Computed values

With OFR2, we obtain for Au substituting for Ag in SrAg2Al3 [P6/mmm] (1 in 12) (remark: doubtful: it includes the strain energy of another functional's geometry) a substitution energy of -0.81 eV.
Calculations on As substituting for Te (4-fold site) in K2Te5 [C2/m] (1 in 20) with SevenNet-0+D3(BJ) (machine-learned potential) yield a substitution energy of 0.38 eV.